Simulation summary

Task: estimate the DFT-r2SCAN result for the Mg-In-Bi compound Mg$_4$InBi in P4/mmm, no. 123.
Answer: ΔH$_f$ -0.2 eV/atom

Task: estimate the DFT-r2SCAN result for the plutonium manganese silicide Pu$_2$MnSi$_2$ in C2/m, no. 12.
Answer: ΔH$_f$ -0.6 eV/atom

Task: estimate the r2SCAN+rVV10 result for KAu3Te2 in P-3m1.
Answer: ΔH$_f$ -0.3 eV/atom

Task: estimate the DFT-r2SCAN result for ErMo6S8 in R-3.
Answer: ΔH$_f$ -1.1 eV/atom

Q: What does DFT-r2SCAN give for the sodium copper fluoride NaCuF$_2$ in R$\bar{3}$m, no. 166?
A: The ΔH$_f$ is -2.1 eV/atom.

Task: estimate the DFT-r2SCAN result for the gold rhodium sulfide AuRhS$_2$ in P2/c, no. 13.
Answer: ΔH$_f$ -0.4 eV/atom

Q: What does DFT-r2SCAN give for the calcium titanium iridium silicide Ca$_2$TiIr$_4$Si$_3$ in P$\bar{4}$m2, no. 115?
A: The ΔH$_f$ is -1.0 eV/atom.

Task: estimate the DFT-r2SCAN result for the Sc-Pt-Zn compound Sc$_2$PtZn in Fm$\bar{3}$m, no. 225.
Answer: ΔH$_f$ -0.9 eV/atom

Q: What does DFT-r2SCAN give for the Y-Mg-Zr compound YMg$_6$Zr in P4/mmm, no. 123?
A: The ΔH$_f$ is 0.0 eV/atom.

Q: What does DFT-r2SCAN give for NaCr$_2$CmO$_8$ in I$\bar{4}$m2, no. 119?
A: The ΔH$_f$ is -2.3 eV/atom.

Task: estimate the DFT-r2SCAN result for the V-W-Cr compound V$_5$W$_2$Cr in I4/mmm, no. 139.
Answer: ΔH$_f$ 0.0 eV/atom

Task: estimate the DFT-r2SCAN result for BaZnSi in P-6m2.
Answer: ΔH$_f$ -0.5 eV/atom

Q: What does DFT-r2SCAN give for the Zr-Ag compound Zr$_4$Ag in C2/m, no. 12?
A: The ΔH$_f$ is 0.0 eV/atom.

Task: estimate the r2SCAN+rVV10 result for C28H32N2Si2 in P-1.
Answer: ΔH$_f$ 0.0 eV/atom

Task: estimate the r2SCAN+rVV10 result for BaCl$_6$Te$_4$ in P$\bar{1}$, no. 2.
Answer: ΔH$_f$ -1.1 eV/atom

Task: estimate the r2SCAN+rVV10 result for the potassium actinium plutonium telluride K$_2$AcPuTe$_4$ in P2/m, no. 10.
Answer: ΔH$_f$ -1.6 eV/atom

Task: estimate the r2SCAN+rVV10 result for the bismuth scandium sulfide Bi$_3$ScS$_6$ in P2$_1$/m, no. 11.
Answer: ΔH$_f$ -0.8 eV/atom

Task: estimate the DFT-r2SCAN result for SmPd2Ge in Pnma.
Answer: ΔH$_f$ -0.9 eV/atom

Task: estimate the DFT-r2SCAN result for the yttrium iridium carbide Y$_3$IrC$_4$ in Immm, no. 71.
Answer: ΔH$_f$ -0.5 eV/atom

Q: What does DFT-r2SCAN give for the Sc-Cu-In compound Sc$_4$CuIn$_3$ in P4/mmm, no. 123?
A: The ΔH$_f$ is -0.5 eV/atom.

Q: What does r2SCAN+U give for the cesium vanadium fluoride CsVF$_5$ in C2/c, no. 15?
A: The ΔH$_f$ is -3.1 eV/atom.

Task: estimate the DFT-r2SCAN result for the Li-Zr-Pt compound LiZrPt in Cmcm, no. 63.
Answer: ΔH$_f$ -0.8 eV/atom

Task: estimate the DFT-r2SCAN result for Cu$_2$GeNiSe$_4$ in C2, no. 5.
Answer: ΔH$_f$ -0.3 eV/atom

Q: What does DFT-r2SCAN give for the copper palladium platinum sulfide CuPdPtS$_4$ in Imma, no. 74?
A: The ΔH$_f$ is -0.4 eV/atom.

Q: What does DFT-r2SCAN give for the strontium scandium rhodium oxide Sr$_4$ScRh$_2$O$_9$ in P321, no. 150?
A: The ΔH$_f$ is -2.5 eV/atom.

Task: estimate the DFT-r2SCAN result for the Ti-Zn-Al compound Ti$_4$Zn$_3$Al in Pmmm, no. 47.
Answer: ΔH$_f$ -0.3 eV/atom

Task: estimate the DFT-r2SCAN result for the Y-Sc-Ni compound YSc$_2$Ni in Cmcm, no. 63.
Answer: ΔH$_f$ -0.2 eV/atom

Task: estimate the r2SCAN+rVV10 result for C$_8$H$_4$ClF$_3$N$_4$ in P2$_1$2$_1$2$_1$, no. 19.
Answer: ΔH$_f$ -0.3 eV/atom

Task: estimate the DFT-r2SCAN result for the Ti-Sn-Bi compound Ti$_{12}$SnBi$_3$ in Pmmm, no. 47.
Answer: ΔH$_f$ -0.2 eV/atom

Q: What does DFT-r2SCAN give for AgAu2Al2 in P4/mbm?
A: The ΔH$_f$ is -0.2 eV/atom.

Q: What does DFT-r2SCAN give for the calcium dysprosium copper selenide CaDyCuSe$_3$ in Cmcm, no. 63?
A: The ΔH$_f$ is -1.7 eV/atom.

Q: What does DFT-r2SCAN give for Th2C3 in I-43d?
A: The ΔH$_f$ is -0.4 eV/atom.